DFT (r2SCAN) gives a neutral O interstitial in HgZn3Se3Te in P3m1 (32-atom cell, from the pure elements) a defect formation enthalpy ΔHf of 0.38 eV. TASK gives LiUN2 in I41/amd a calculated band gap of 0.00 eV. r²SCAN+D3(BJ) predicts that a (100)-oriented surface of Ba5O4 in I4/m (d_slab = 8.7 Å) has a workfunction of 2.15 eV. DFT (LDA) predicts that Cl substituting for O in CuSO4 in P-42c (1 in 16) has an electronic density of states near the Fermi level (within about 0.4 eV) of 0.432 states/eV per atom, a DOS spin polarization near EF of -23.94 %, a total magnetic moment per cell of 1.089 Bohr magnetons and a largest atomic spin magnetic moment of 0.438 Bohr magnetons. DFT (PBEsol) gives a neutral La-site vacancy in La2FeAlO6 in I4/m (40-atom host supercell) (remark: not the ground state) a mean radial shift ⟨Δr⟩ of the defect's first neighbours (negative if inward) of 0.189 Å and a maximum host-atom displacement Δr_max of 0.273 Å. hybrid DFT (HSE06) gives a neutral Sc-site vacancy (6-fold site) in Sc5CSe4 in I4/m (30-atom host supercell) an electronic density of states near the Fermi level (within about 0.4 eV) of 0.337 states/eV per atom. TASK gives CdGeAsP in I212121 a median of the optical transition energies of 4.402 eV. r²SCAN+rVV10 predicts that Ag replacing Mo in molybdite (MoO3) (Ag doping level: 25%) has an average distance from the dopant site to its 4 nearest neighbors of 1.979 Å and a relative change in volume per atom of 3.720 %. DFT (LDA) gives P replacing S (site 2 of 3) in TiMn2S6 in P-3m1 (1 in every 24 substituted) (remark: doubtful: it includes the strain energy of another functional's geometry) a substitution energy E_sub of 1.32 eV. DFT (r2SCAN) gives a (11-20)-oriented surface of SrZn2In in R3m (d_slab = 4.4 Å) a workfunction of 3.67 eV. hybrid DFT (HSE06) predicts that Pb replacing Bi in LaBiAl2O6 in R3 (1 in every 4 substituted) (remark: doubtful: it includes the strain energy of another functional's geometry) has a substitution energy E_sub of 1.46 eV. DFT (PBEsol) predicts that a neutral Zn-site vacancy in CdZnO2 in I-42d (32-atom host supercell) (remark: doubtful: the moment doesn't fit the electron count, so bands are partly filled on this k-mesh) has a total magnetic moment per cell of 1.779 Bohr magnetons and a largest atomic spin magnetic moment of 0.251 Bohr magnetons.